1. UVB4 in Cmmm: r2SCAN ρ_calc 9.15 g/cm³, decomposition energy (negative if stable) 37 meV/atom, cohesive energy E_c 6.52 eV atom⁻¹, electronic DOS g(E_F) 0.48 per eV per atom